First-principles data

Calculations on Ru<sub>4</sub>CaLiP<sub>4</sub> (Cmmm) with r2SCAN meta-GGA yield a density of 6.22 g/cm³, an energy above competing phases of 11 meV/atom, a cohesive energy of 5.12 eV/atom and a states at Fermi level of 0.37 per eV per atom.

With r2SCAN+rVV10, we obtain for CuY<sub>2</sub>O<sub>2</sub>Br<sub>3</sub> (P2<sub>1</sub>/m) a density of 4.92 g/cm³, an energy above competing phases of 39 meV/atom and a cohesive energy of 5.37 eV/atom.

Calculations on Sr8Mn8O21 (P2/m) with r2SCAN+U yield a density of 5.41 g/cm³ and an energy above competing phases of 17 meV/atom.

With r2SCAN meta-GGA, we obtain for Ga<sub>3</sub>NiLa<sub>2</sub> (P6/mmm) a density of 6.59 g/cm³, an energy above competing phases of 73 meV/atom, a cohesive energy of 4.15 eV/atom and a states at Fermi level of 0.90 per eV per atom.

With r2SCAN meta-GGA, we obtain for BeAl<sub>2</sub>O<sub>4</sub> (beryllium aluminum oxide) (P-3m1) a density of 3.68 g/cm³, an energy above competing phases of 60 meV/atom and a cohesive energy of 6.36 eV/atom. In experiments on BeAl2O4 (chrysoberyl, Pnma), the density is 3.7 g/cm³ (mineral specific gravity).

With r2SCAN meta-GGA, we obtain for RhGaCl<sub>6</sub> (C2/c) a density of 3.47 g/cm³, an energy above competing phases of 15 meV/atom and a cohesive energy of 3.07 eV/atom.

Calculations on tetrarooseveltite (bismuth(III) arsenate) with r2SCAN+D4 yield a density of 7.67 g/cm³ and an energy above competing phases of -144 meV/atom. As measured, it has a density of 7.64 g/cm³ (tetrarooseveltite, scheelite type, from X-ray cell).

With DFT (PBE), we obtain for PtAl (Cmcm) a density of 12.18 g/cm³, an energy above competing phases of 206 meV/atom, a cohesive energy of 5.31 eV/atom and a states at Fermi level of 0.33 per eV per atom. When PtAl (P213) is measured, the density is 12.8 g/cm³ (X-ray).

With r2SCAN meta-GGA, we obtain for ZnSnF6 (R-3) a density of 4.66 g/cm³, an energy above competing phases of -78 meV/atom and a cohesive energy of 3.94 eV/atom.

With DFT (PBE), we obtain for BiCuCa (P6<sub>3</sub>/mmc) a density of 6.81 g/cm³, an energy above competing phases of 43 meV/atom, a cohesive energy of 3.14 eV/atom and a states at Fermi level of 0.06 per eV per atom.

With DFT (PBEsol), we obtain for DyVO<sub>4</sub> (dysprosium vanadate) (P6<sub>2</sub>22) a density of 4.92 g/cm³.

Calculations on Ga<sub>3</sub>Rh<sub>3</sub>Ge<sub>4</sub> (Im-3m) with r2SCAN meta-GGA yield a density of 8.22 g/cm³, an energy above competing phases of -10 meV/atom, a cohesive energy of 4.48 eV/atom and a states at Fermi level of 0.24 per eV per atom.

Calculations on ZrUSi (P4/nmm) with r2SCAN meta-GGA yield a density of 10.23 g/cm³, a cohesive energy of 5.92 eV/atom and a states at Fermi level of 0.662 per eV per atom.

Calculations on K<sub>2</sub>H<sub>2</sub>TeO<sub>5</sub> (P-1) with r2SCAN meta-GGA yield a density of 3.42 g/cm³, an energy above competing phases of 4 meV/atom and a cohesive energy of 3.69 eV/atom.

With r2SCAN meta-GGA, we obtain for PdRhLa<sub>2</sub> (Amm2) a density of 8.24 g/cm³, an energy above competing phases of 16 meV/atom, a cohesive energy of 5.17 eV/atom and a states at Fermi level of 0.58 per eV per atom.

Calculations on Be<sub>2</sub>La<sub>2</sub>SiO<sub>7</sub> (P-42<sub>1</sub>m) with r2SCAN meta-GGA yield a density of 5.11 g/cm³, an energy above competing phases of 0 meV/atom and a cohesive energy of 6.73 eV/atom.

Calculations on In<sub>2</sub>YNaBr<sub>6</sub> (P2<sub>1</sub>/c) with DFT (PBE) yield a density of 3.95 g/cm³, an energy above competing phases of -4 meV/atom and a cohesive energy of 3.18 eV/atom.

With r2SCAN+rVV10, we obtain for H<sub>2</sub>Si<sub>2</sub>O<sub>3</sub> (HSQ) (P321) a density of 1.76 g/cm³, an energy above competing phases of 43 meV/atom and a cohesive energy of 5.19 eV/atom. Experiment gives H2Si2O3 (R-3) a density of 1.88 g/cm³ (293 K).

Calculations on ThLaB<sub>2</sub>C<sub>2</sub> (P2/m) with r2SCAN meta-GGA yield a density of 7.18 g/cm³, a cohesive energy of 6.75 eV/atom and a states at Fermi level of 0.385 per eV per atom.

Calculations on Zr2Co2PbBi (P-4m2) with r2SCAN meta-GGA yield a density of 9.97 g/cm³, an energy above competing phases of 60 meV/atom, a cohesive energy of 4.60 eV/atom and a states at Fermi level of 0.99 per eV per atom.

With r2SCAN+rVV10, we obtain for InGeAsO<sub>6</sub> (P312) a density of 6.35 g/cm³, an energy above competing phases of -25 meV/atom and a cohesive energy of 4.74 eV/atom.

With r2SCAN+rVV10, we obtain for LuOBr (P4/nmm) a density of 7.74 g/cm³ and a cohesive energy of 6.15 eV/atom.

With r2SCAN meta-GGA, we obtain for RhInSn (F-43m) a density of 8.86 g/cm³, a cohesive energy of 4.11 eV/atom and a states at Fermi level of 0.47 per eV per atom.

With r2SCAN meta-GGA, we obtain for BaNiGa2 (Cmcm) a density of 6.35 g/cm³, an energy above competing phases of 17 meV/atom, a cohesive energy of 3.56 eV/atom and a states at Fermi level of 0.56 per eV per atom.

Calculations on PtPb<sub>7</sub>I<sub>16</sub> (P-1) (without spin polarization) with rev-vdW-DF2 yield a density of 6.11 g/cm³.

With r2SCAN meta-GGA, we obtain for Cs<sub>3</sub>MgP<sub>3</sub>H<sub>4</sub>O<sub>4</sub> (P-1) a density of 2.87 g/cm³, an energy above competing phases of 12 meV/atom and a cohesive energy of 3.77 eV/atom.

With r2SCAN+rVV10, we obtain for Ba3PN (P63/mmc) a density of 5.25 g/cm³, an energy above competing phases of -2 meV/atom and a cohesive energy of 3.98 eV/atom.

Calculations on SrPdSb (Pnma) with r2SCAN+rVV10 yield a density of 7.14 g/cm³, an energy above competing phases of 10 meV/atom, a cohesive energy of 4.05 eV/atom and a states at Fermi level of 0.51 per eV per atom.

With r2SCAN+rVV10, we obtain for ZnPtBa (P4/nmm) a density of 8.96 g/cm³, an energy above competing phases of 35 meV/atom, a cohesive energy of 4.01 eV/atom and a states at Fermi level of 0.29 per eV per atom.

With r2SCAN+rVV10, we obtain for Na<sub>3</sub>BO<sub>3</sub> (trisodium borate) (P2<sub>1</sub>/c) a density of 2.72 g/cm³, an energy above competing phases of 21 meV/atom and a cohesive energy of 4.75 eV/atom.

With r2SCAN+rVV10, we obtain for ThAuN (P4/nmm) (without spin polarization) a density of 12.28 g/cm³, a cohesive energy of 6.44 eV/atom and a states at Fermi level of 0.05 per eV per atom.

With r2SCAN+D4, we obtain for WOS<sub>2</sub> (C222<sub>1</sub>) a density of 4.84 g/cm³ and an energy above competing phases of 317 meV/atom.